compound	space group	system	theory	remark	result
diamond cubic silicon	Fd-3m	Ge interstitial (Ge_i), total spin moment of 1 μB in the +1 charge state and 0 μB in the 0 charge state, with a metastable structure in the 0 charge state	HSE	one charge is never the lowest (negative U); such energies were too low in their lab check	vertical excitation energy from the defect level to the CBM, initial charge state 0 0.64 eV; vertical photoluminescence energy for hole capture at charge 0 0.50 eV
monoclinic hafnium dioxide	-	S substitutional on O (SO), O sublattice position coordinated by 3 Hf atoms, mean separation 2.08 Å, total spin magnetization 0 μB (charge state +8), 1 μB (charge state +7)	DD-r²SCAN	it has rearranged away from the named sites; the same atoms are lower as another defect; one charge is never the lowest (negative U); an unsure charge correction; the host also self-traps holes; such values missed their lab check	vertical hole photoionization energy of the defect in charge state +8 4.52 eV